Calculated properties

## Zr2N2O (C2/m)
r²SCAN results
theoretical smallest direct gap: 2.407 eV

## HgP2 (P63/mmc)
r²SCAN+D3(BJ) results
theoretical smallest direct gap: 0.483 eV

## carbon disulphide (CS2) (Pnma), 1.5 GPa
r²SCAN0 results
theoretical smallest direct gap: 4.399 eV

## AlGaP2Te4Se4 (P1), -0.5% [100] uniaxial strain
r²SCAN results
theoretical smallest direct gap: 0.916 eV

## InGa3Al4N8 (P3m1)
HSE06 results
theoretical smallest direct gap: 2.638 eV
direction-averaged hole mass mh (harmonic mean): 0.821 m₀

## HgGaAlSe3Te (P1)
DD-r²SCANH results
theoretical smallest direct gap: 2.134 eV

## PbSnS2 (Amm2), -1% biaxial strain in the (001) plane
HSE06 results
theoretical smallest direct gap: 1.293 eV

## W2Mo2Se3Te5 (P3m1), (0001)-plane biaxial strain: -4.5%
rev-vdW-DF2 results
theoretical smallest direct gap: 0.736 eV